Computed values

According to the Bethe-Salpeter equation (on r2SCAN's bands), PbLuO2F (space group Pnma) (gap: HSE06) has a Bethe-Salpeter binding energy Eb of the first singlet exciton of 0.457 eV, a first bright exciton energy above S1 of 6 meV, a total oscillator strength of the first bright excitonic transition of 3.09 per nm³, an oscillator strength f of the lowest-energy bright exciton, maximized over light polarization of 9.3 per nm³ and an exciton singlet–triplet splitting of 212.0 meV. According to GGA-PBE, BrClHg2Li2O2 (space group Pmma) has a net magnetization of 0.0 μB per atom. According to HSE, CaCd2P2 (space group P-3m1) has a net magnetization of 0.0 μB per atom. At the r²SCAN level, LiZn2BO4 (space group Pc) shows a calculated density of 4.72 g cm⁻³, an energy relative to competing phases of 21 meV/atom and an E_coh of 4.84 eV per atom. According to r2SCAN+D4, HfS6Ti2 (space group P-31m) has a calculated density of 4.18 g cm⁻³ and an energy relative to competing phases of 14 meV/atom. At the r²SCAN level, NaPd2P (space group R-3m) shows a computed energy band gap of 0.0 eV. At the GGA-PBE level, AgBSe2 (space group I-42d) shows a calculated density of 5.89 g cm⁻³, an energy relative to competing phases of 55 meV/atom and an E_coh of 3.57 eV per atom. According to r2SCAN+rVV10, AgCl6Sb (space group R-3) has a net magnetization of 0.0 μB per atom. At the GGA-PBE level, Cs2AgAs (space group Cmcm) shows a formation energy of -0.4 eV per atom. According to r2SCAN+U linear response, Co2Cs3O5 (space group C2/m) (transition: Curie) has a mean-field TC from linear-response exchange parameters of 926 K, a Weiss temperature from linear-response exchange parameters of -811 K and a width of the magnon spectrum calculated by linear response of 152 meV. At the r2SCAN+D4 level, Te7SCl2 (space group Cm) shows a net magnetization of 0.0 μB per atom. At the r²SCAN level, Ba2BrP7 (space group P21/m) shows a formation energy of -0.9 eV per atom.